DFT results

Compound	System	Theory	Remark	Quadrupole coupling C_Q of ¹⁷O [MHz]
amorphous InGaZnO4	O atom (bonded to 2 Ga and 2 Zn; 3.88 Å from the defect) at an O vacancy holding two H (charge 0; as two H on metals; the missing O was bonded to 3 In and 1 Ga; nearest metals Ga at 1.7 Å, In at 2.1 Å, In at 2.3 Å, In at 2.6 Å and Zn at 3.4 Å)	HSE06 on r²SCAN geometries	such values missed their lab check; a learned potential made the glass; the sign means little, as η is near 1	-3.07